## In2Li2STe3 [C2], substitutional Bi on the Te site (Bi(Te)) (site 1 of 2), on 1 of 12 sublattice sites
N12 results
net spin moment of the cell: 1.001 μB
largest spin moment on one atom: 0.309 μB

## FeCr2S4 (iron chromium sulfide) [C2/m], (010) facet, 6.2 Å thick layer
MACE-MPA-0 (machine-learned potential) results
surface energy: 0.53 J/m2

## Bi2KMg2Na [P4mm]
PET-MAD-S 1.6+D3(BJ) (machine-learned potential) results
elastic constant C44: 9.69 GPa
Poisson's ratio (Hill average): 0.261
longitudinal speed of sound in a polycrystal: 3.032 km/s
transverse speed of sound in a polycrystal: 1.725 km/s
elastic Debye temperature: 183.0 K

## BiSe6Sn5 [C2/m]
PBEsol results
remark: without LO-TO splitting
highest zone-center phonon: 132 cm-1

## C4Hf8N3 [C2/m], neutral Hf monovacancy (V(Hf)) (next to 2 C and 3 N), 30-atom supercell
PBEsol results
density of states within about 0.4 eV of the Fermi level: 0.227 states/eV per atom

## MoSSe3W [P21/m], sheet, layer count 2
r²SCAN+D3(BJ) results
remark: doubtful
electron effective mass: 0.82 m_e

## GeHf2O8Si [I-4m2]
PBEsol results
formation energy: -3.01 eV/atom

## CHf3Sb [Cmcm], substitutional Cl on the C site (Cl(C)), on 1 of 6 sublattice sites
SevenNet-l3i5 (machine-learned potential) results
substitution energy: 0.86 eV

## In3Al4P6As [Cm], neutral In vacancy (site 2 of 3), 42-atom cell
LDA results
remark: doubtful: the moment doesn't fit the electron count, so bands are partly filled on this k-mesh
theoretical widest gap near the Fermi level: 1.236 eV
theoretical gap between filled and empty levels: 0.000 eV

## BaPtAuAsSb [P4/nmm]
PET-OMat-S (machine-learned potential) results
volume: 24.3 Å³/atom

## Ca2Pt6Si3 [P31m], neutral Ca monovacancy (V(Ca)), 33 atoms per supercell, pure elements as reference
r2SCAN results
formation energy: 3.96 eV

## As3B4P [P-43m]
GW (G₀W₀@HSE06) results
theoretical band gap: 2.10 eV

## zinc silicate-II, substitutional Zr on the Zn site (Zr(Zn)), on 1 of 8 sublattice sites
r²SCAN+rVV10 results
substitution energy: -1.24 eV

## S7SbTa4 [C2/m], short dopant–dopant distance
rVV10 results
shortest distance between the two Sb atoms: 2.808 Å

## At8CdSn3 [Pm]
HSE06 results
electron effective mass: 0.23 m_e

## AlGa2Ni2, (11-20) film, slab thickness of about 8 Å, surface indexed in the ordered cell
PBEsol results
density of states within about 0.2 eV of the Fermi level: 0.427 states/eV per atom

## NiSi2Sr(11-20) surface [R3m], 3.9 Å thick layer
r²SCAN+rVV10 results
surface energy: 1.15 J/m2

## Co5Pt6W(010) surface [Cmmm], 11.3 Å thick layer
r²SCAN+rVV10 results
density of states within about 0.2 eV of the Fermi level: 0.696 states/eV per atom
spin polarisation near the Fermi level: -39.24 %
largest spin moment on one atom: 2.137 μB

## BiCs3Se8Y3Zn3 [Cmcm], well-separated dopants
HSE06 results
remark: doubtful: it includes the strain energy of another functional's geometry
interaction energy of the pair (negative for attraction): -0.487 eV

## Cu2HfSi2 [I4/mmm], substitutional Zn on the Si site (Zn(Si)), on 1 of 10 sublattice sites
HSE12s results
density of states within about 0.4 eV of the Fermi level: 0.181 states/eV per atom

## PbTe3 [P4/nmm]
r²SCAN-L results
density of states within about 0.4 eV of the Fermi level: 0.515 states/eV per atom

## C7GeSi6Sn2 [R3m], neutral C monovacancy (V(C)) (site 6 of 7), 48-atom supercell
r2SCAN results
density of states within about 0.4 eV of the Fermi level: 0.113 states/eV per atom

## Ti2FePtSb2 [I-42d]
MACE-MPA-0 (machine-learned potential) results
elastic constant C44: 43.85 GPa
Poisson's ratio (Hill average): 0.360
longitudinal speed of sound in a polycrystal: 5.001 km/s
transverse speed of sound in a polycrystal: 2.338 km/s
elastic Debye temperature: 298.4 K

## AtLaO, substitutional Se on the O site (Se(O)) in a sheet, on 1 of 8 sublattice sites
LAK results
theoretical widest gap near the Fermi level: 3.283 eV
theoretical gap between filled and empty levels: 3.283 eV